Calculated properties

Calculations on a (100)-oriented monoclinic WGeSi surface (C2/m) (4.1 Å film) with GGA-PBEsol yield an average distance from each atom to its closest neighbor of 2.575 Å, a film thickness (nucleus to nucleus) of 3.106 Å and a separation of the closest pair of atoms of 2.478 Å.
Calculations on a (010)-oriented orthorhombic PtCu₅ surface (Cmmm) (21.5 Å film) with r²SCAN yield an average distance from each atom to its closest neighbor of 2.542 Å, a film thickness (nucleus to nucleus) of 19.75 Å and a separation of the closest pair of atoms of 2.511 Å.